Calculated properties

According to r2SCAN, CePdZn (P-62m, hexagonal) has a mean Bader effective charge QB of Ce of 1.39 e, a mean Bader effective charge QB of Pd of -1.22 e and a mean Bader effective charge QB of Zn of -0.17 e.
According to r2SCAN+rVV10, La6NiOs2Br3 (C2/m) has a mean Bader effective charge QB of La of 1.33 e, a mean Bader effective charge QB of Ni of -1.47 e, a mean Bader effective charge QB of Os of -1.98 e and a mean Bader effective charge QB of Br of -0.84 e.
According to r2SCAN, Sc4Mg3In (I4/mmm) has a mean Bader effective charge QB of Sc of 1.06 e, a mean Bader effective charge QB of Mg of -0.50 e and a mean Bader effective charge QB of In of -2.72 e.
At the r2SCAN level, Ba3PdIn2 (C2/c, monoclinic) shows a mean Bader effective charge QB of Ba of 1.11 e, a mean Bader effective charge QB of Pd of -1.31 e and a mean Bader effective charge QB of In of -1.01 e.
According to r2SCAN, Mg4Ir2InSi (P-6m2, hexagonal) has a mean Bader effective charge QB of Mg of 1.55 e, a mean Bader effective charge QB of Ir of -3.04 e, a mean Bader effective charge QB of In of 0.02 e and a mean Bader effective charge QB of Si of -0.13 e.
At the r2SCAN level, SrPd3Hf4O12 (Im-3, cubic) shows a mean Bader effective charge QB of Sr of 1.59 e, a mean Bader effective charge QB of Pd of 0.90 e, a mean Bader effective charge QB of Hf of 2.73 e and a mean Bader effective charge QB of O of -1.27 e.
At the r2SCAN level, SrNi6Si4 (P-6m2, hexagonal) shows a mean Bader effective charge QB of Sr of 1.28 e, a mean Bader effective charge QB of Ni of -0.30 e and a mean Bader effective charge QB of Si of 0.13 e.
At the r2SCAN level, Cu7Ag (Pmmm, orthorhombic) shows a mean Bader effective charge QB of Cu of 0.02 e and a mean Bader effective charge QB of Ag of -0.13 e.
At the r2SCAN level, V3Mn8Al (P3m1, trigonal) shows a mean Bader effective charge QB of V of 0.81 e, a mean Bader effective charge QB of Mn of -0.41 e and a mean Bader effective charge QB of Al of 0.87 e.
According to r2SCAN, Pd8Se (P-62m, hexagonal) has a mean Bader effective charge QB of Pd of 0.00 e and a mean Bader effective charge QB of Se of 0.02 e.
According to r2SCAN, Pt8Zn2Ge (C2/m) has a mean Bader effective charge QB of Pt of -0.29 e, a mean Bader effective charge QB of Zn of 0.74 e and a mean Bader effective charge QB of Ge of 0.80 e.
At the r2SCAN+U+rVV10 level, KCuMnCl6 (C2) shows a mean Bader effective charge QB of K of 0.87 e, a mean Bader effective charge QB of Cu of 1.03 e, a mean Bader effective charge QB of Mn of 1.61 e and a mean Bader effective charge QB of Cl of -0.59 e.